DFT results

Q: What does TPSS give for orthorhombic GeSc2SeTe3 (space group Imm2)?
A: The calculated band gap is 0.16 eV.

Q: What does DFT (LDA) give for Bi3N5 (space group Imm2)?
A: The calculated band gap is 0.00 eV.